Simulation summary

Compound & Symmetry & Functional & Mean atomic volume [A^3/atom] \\
\hline
NBrCl & P-1 & HSE06+D3(BJ) & 27.7 \\
Ga2NAs & P3m1 & PBEsol+D3(BJ) & 16.5 \\